{"formula": "(0001) surface of GaN with an F : top-Ga ratio of 3 : 4", "case": "ligand transfer F* + Si(CH3)4 → CH3* + SiF(CH3)3, which hands CH3 to a top Ga atom (originally bonded to 3 N and 3 F), 1.40 nm² cell", "xc": "r²SCAN+rVV10", "remark": "the polar slab has an unscreened field", "C-Ga separation at the saddle point (bond formed in the reaction) [Å]": 1.97, "Si-F separation at the saddle point (bond formed in the reaction) [Å]": 2.33, "interatomic Si-C distance in the activated complex (bond cleaved by the reaction) [Å]": 2.68, "lower bound on the imaginary frequency of the first-order saddle point [1/cm]": 120}